Within DFT-HSE06, an interstitial H atom near the interface of SiO2 with GaN(1-100) (0.1 Å into the amorphous SiO2 from interface 1, bonded to 1 O at charge +1, bonded to 1 Si at charge -1, Fermi level at the VBM of GaN, against H2 molecules) (remark: one site in one model; its depth differs with its charge; not checked against measurements) is found to have a formation energy (charge +1) of -2.66 eV.
Within HSE06-D3(BJ)//r2SCAN+rVV10, the reaction MgCl2(N2H4)* + 2 H* (on O) → Mg vacancy holding 2 H + MgCl2(N2H4)(g) at a top Mg atom (originally bonded to 5 O) on bare MgO(100) (1.41 nm² cell) (remark: not checked against measurements; a state may be metastable) is found to have a desorption energy of the etch product of 3.50 eV.
Within HSE06 on r2SCAN geometries, an O atom (bonded to 4 In; 3.62 Å from the defect) at an O vacancy holding one H (charge +1; as H on metal; the missing O was bonded to 3 In and 1 Ga; nearest metals Ga at 1.9 Å, In at 2.3 Å, In at 2.5 Å, In at 2.8 Å and In at 3.5 Å) in amorphous In-Ga-Zn oxide (In:Ga:Zn = 10:1:1) (remark: such values missed their lab check; a learned potential made the glass) is found to have a quadrupole coupling C_Q of ¹⁷O of 3.44 MHz.
A Ga atom (bonded to 5 O; 2.52 Å from the defect) at interstitial H (charge +1; as a hydroxyl; nearest metals Ga at 2.4 Å, Ga at 2.5 Å, Ga at 2.6 Å, Ga at 3.0 Å and Ga at 3.4 Å) in amorphous In-Ga oxide (In:Ga = 1:5) was studied in HSE06 on r2SCAN geometries (remark: such values missed their lab check; a learned potential made the glass), where its quadrupole coupling C_Q of ⁷¹Ga equals 28.5 MHz.
hydrogen interstitial (H_i) in a-In-Al-Zn-O with In:Al:Zn = 3:1:2 (two H–In bonds (1.75 Å, 1.98 Å), first O neighbour of H at 2.43 Å, defect in the -1 charge state) was studied in DFT-r2SCAN (remark: a learned potential made the glass; this method's wavenumbers just missed their lab check), where its highest harmonic wavenumber of H equals 1811 cm-1 and its Bader charge of H equals -0.42 e.
V_O with added Se near the a-Al2O3/a-InGaZnO4 interface (in the amorphous InGaZnO4, 0.2 Å away from interface 1) was studied in DFT-HSE06 (remark: one site in one model; a metastable level; the glass itself may hold the carrier; the passivant doesn't stay bonded at the defect; includes a wider rearrangement of the stack; an unsure charge correction; its depth differs with its charge; this method missed its lab check), where its transition level above valence band of amorphous InGaZnO4 (+4/+3) equals 2.43 eV and its transition level above valence band of amorphous InGaZnO4 (+3/+2) equals 2.13 eV.
An ordered substitutional alloy with Co occupying 1/16 of the Ru sites in Ru (ruthenium) (P63/mmc, #194) (P-6m2 Ru15Co simulation cell, zero net charge) was studied in DFT-PBEsol (remark: may be of another magnetic state), where its mean lattice constant a (of the host's cell) equals 2.680 Å and its mean lattice constant c (of the host's cell) equals 4.226 Å.
Within r2SCAN+rVV10, NH2 adsorbed on bare amorphous Al2O3 (coverage 0.90 per nm², intact) (remark: not checked against measurements; one small patch, and a learned potential made the glass) is found to have an adsorption energy (negative if bound) of -1.72 eV.